formula; system; method; remark; result
a-HfO2 slab with 6.7 surface OH per nm²; "reaction C8H11O2Si* + H2O → C8H12O3Si + H* at a full inhibitor layer of trimethoxy(phenyl)silane (bound by SiPh(OMe)3 + H* → SiC8H11O2* + CH4O; 2.5 per nm²), surface cell area 1.19 nm², p = 10 Pa"; transition-state theory on HSE06-D3(BJ)//r2SCAN+rVV10; "r2SCAN+rVV10 missed its lab check on layers' densities and losses; a higher saddle may lie on the way; one patch of a glass that a learned potential made; with estimated vibrations"; log10 of the rate constant of the reaction from the adsorbed state in s⁻¹ (250 °C) 0.6
clean TiN(100); "reaction [C2H5O]* + Mo(cht)(CO)3 → [C2H5O]Mo(cht)(CO)2* + CO (Mo(cht)(CO)3 = tricarbonyl(cycloheptatriene)molybdenum) at a full inhibitor layer of ethanol (bound by EtOH → C2H5O* + ½ H2; 6.7 per nm²), less one molecule per cell,, surface cell area 1.78 nm²"; rev-vdW-DF2//r2SCAN+rVV10; "not checked against measurements; a spectator ligand has slipped on or left its metal"; "reaction energy (from the separated reactants to the adsorbed products) 1.62 eV; reaction energy (from the separated reactants to the separated products) 2.04 eV"